Calculated properties

ZnS [P3m1], point defect Hf_Zn (site 2 of 8), sublattice concentration 1/24
functional: r²SCAN+D3(BJ)-ATM
ΔE_sub: 1.69 eV

Nb2IrPdSi2 [Pmc21], As substituting for Si (site 1 of 2), 1 in 8
functional: r²SCAN+SOC
remark: doubtful: it includes the strain energy of another functional's geometry
ΔE_sub: 0.96 eV

LiCdPSe4 [I-4], point defect Mg_Li, sublattice concentration 1/5
functional: DFT-r2SCAN
ΔE_sub: 1.06 eV

zinc-blende MgSe [F-43m], point defect Mn_Mg, sublattice concentration 1/27
functional: DFT-PBEsol
ΔE_sub: 1.98 eV

CuTi2Te4 [I4_1/amd], point defect Cr_Cu, sublattice concentration 1/4
functional: MACE-MPA-0 (machine-learned potential)
ΔE_sub: 0.82 eV

VNiP [P-62m], point defect Ag_Ni, sublattice concentration 1/9
functional: DFT (LDA)
remark: doubtful: it includes the strain energy of another functional's geometry
ΔE_sub: 3.03 eV

AgCd2GaS4 [Pmn2_1], point defect Pt_Ag, sublattice concentration 1/4
functional: r²SCAN+rVV10
remark: doubtful: it includes the strain energy of another functional's geometry
ΔE_sub: 1.72 eV

CuAl7 [P4/mmm], point defect Li_Cu, sublattice concentration 1/4
functional: r²SCAN+rVV10
ΔE_sub: 0.00 eV

La5Au [P4/mmm], point defect Zr_La (next to 12 La), sublattice concentration 1/20
functional: MS0
ΔE_sub: 0.44 eV

Pd2Ge [P31m], Sb substituting for Pd (11-fold site), 1 in 18
functional: optB88-vdW
remark: doubtful: it includes the strain energy of another functional's geometry
ΔE_sub: 1.89 eV

La2Ni4SbAs3 [P-4m2], point defect Pb_Sb, sublattice concentration 1/4
functional: DFT-PBEsol
ΔE_sub: 1.13 eV

W3Mo [Fm-3m], point defect Ta_W (next to 8 W), sublattice concentration 1/24
functional: DFT-PBEsol
remark: doubtful
ΔE_sub: -0.39 eV

InGa3P3As [Cm], point defect Sb_P (site 2 of 4), sublattice concentration 1/12
functional: rMS-RPBEl
remark: doubtful: it includes the strain energy of another functional's geometry
ΔE_sub: 0.78 eV

CuIn [P6_3/mmc], point defect Cd_In, sublattice concentration 1/12
functional: PET-MAD-S 1.6 (machine-learned potential)
ΔE_sub: 0.06 eV

Hf3N [R-3c], point defect Zr_Hf, sublattice concentration 1/24
functional: PET-OMAD-S (machine-learned potential)
ΔE_sub: 0.00 eV

Ca3NiGa3 [P-1], point defect Fe_Ni, sublattice concentration 1/4
functional: DFT-PBEsol
ΔE_sub: 1.08 eV

MgHOF [Pnma], point defect Cl_O, sublattice concentration 1/8
functional: SevenNet-0 (machine-learned potential)
ΔE_sub: 3.88 eV

SrTa4O11 [P6322], Cr substituting for Ta (site 1 of 2), 1 in 8
functional: DFT-HSE06
ΔE_sub: 6.66 eV

Ta3In [Pm-3n], point defect Ag_In, sublattice concentration 1/8
functional: DFT-PBEsol
ΔE_sub: 0.53 eV

ringwoodite (Mg2SiO4), point defect Zn_Si, sublattice concentration 1/8
functional: mBEEF
remark: doubtful: it includes the strain energy of another functional's geometry
ΔE_sub: 9.02 eV

InTe [Fm-3m], Ta substituting for In, 1 in 16
functional: PET-MAD-S 1.6 (machine-learned potential)
ΔE_sub: 1.02 eV

Cr3Si [Pm-3n], point defect Pd_Cr, sublattice concentration 1/24
functional: DFT-HSE06
ΔE_sub: 0.73 eV

CdGa5Al5O16 [Cm], point defect Ge_Ga (site 3 of 4), sublattice concentration 1/5
functional: r²SCAN+D3(BJ)
ΔE_sub: 2.88 eV

TiV5Pd2 [P-4m2], point defect Sc_Ti, sublattice concentration 1/4
functional: DFT-PBEsol
ΔE_sub: 0.67 eV

moncheite (PtTe2), point defect Ge_Te, sublattice concentration 1/18
functional: DFT-PBEsol
ΔE_sub: 0.23 eV

GaAl7Sb8 [P3m1], Sn substituting for Al (site 3 of 7), 1 in 21
functional: DFT (LDA)
remark: doubtful: it includes the strain energy of another functional's geometry
ΔE_sub: 0.92 eV

HfNb2WC3 [R3m], point defect Zr_Nb (3-fold site), sublattice concentration 1/14
functional: DFT-r2SCAN
ΔE_sub: 0.01 eV

NbWMo6 [P4/mmm], Mn substituting for W, 1 in 4
functional: DFT-PBEsol
ΔE_sub: 0.74 eV

D019 MoCo3 [P63/mmc], Ga substituting for Co, 1 in 18
functional: r²SCAN-L
remark: doubtful: it includes the strain energy of another functional's geometry
ΔE_sub: 0.12 eV

Y3Sc2InN6 [Cm], point defect C_N (next to 2 In, 3 Sc and 1 Y), sublattice concentration 1/12
functional: DFT-HSE06
ΔE_sub: 3.96 eV

Mg3HfIn4 [C2/m], point defect Cd_Mg (next to 4 Hf and 8 In), sublattice concentration 1/12
functional: DFT-r2SCAN
ΔE_sub: 0.24 eV

CuAl2O4 [I4_1/amd], point defect Ge_Al, sublattice concentration 1/8
functional: SevenNet-l3i5 (machine-learned potential)
ΔE_sub: 2.97 eV